Q: What does HSE06 give for PbSbSe2F in P4/nmm?
A: The computed band gap is 0.38 eV.